Computed values

formula  symmetry  system  functional  result
TaBi$_3$O$_7$  C222$_1$  Mo$_\text{Ta}$ defect, 1 in 4  HSE06  calculated gap between filled and empty levels 1.714 eV; net spin moment of the cell 1 μB
alpha-As$_2$Te$_3$  C2/m  vanadium substitutional on As (6-fold site), 1 in 12  r²SCAN+rVV10  calculated gap between filled and empty levels 0.153 eV
galena (PbS)  Fm-3m  Sb$_\text{S}$ defect, 25% Sb  HSE06  calculated gap between filled and empty levels 0.000 eV
Sn$_3$Pb$_3$SSe$_5$  P3m1  In$_\text{Sn}$ defect (site 2 of 3), 1 in 12  WC  calculated gap between filled and empty levels 0.000 eV